According to r²SCAN, SrGa3Ge [I4mm] has a net magnetic moment of 0.00 μB/atom.
According to r²SCAN+rVV10, ordered TlI0.5Cl0.5 [No. 225] has a density of 7.36 g/cm³, an energy above competing phases of 39 meV/atom and a cohesive energy of 2.80 eV/atom.
According to r²SCAN, KSCl6 [No. 166] has a density of 2.30 g/cm³, an energy above competing phases of 127 meV/atom, a cohesive energy of 2.07 eV/atom and a states at Fermi level of 0.39 per eV per atom.
At the r²SCAN level, ZrCr2H4 [I41/a] shows a volume of 8.7 Å³/atom.
According to r²SCAN, YCuAl [No. 189] has a net magnetic moment of 0.00 μB/atom.
According to r²SCAN+rVV10, NaBiS2 [Cccm] has a net magnetic moment of 0.00 μB/atom.
At the HSE level, Tl2Bi2MgTe5 [No. 156] shows a computed band gap of 1.03 eV.
According to r²SCAN, La2Mg [No. 164] has a density of 5.23 g/cm³, a cohesive energy of 3.22 eV/atom and a states at Fermi level of 0.812 per eV per atom.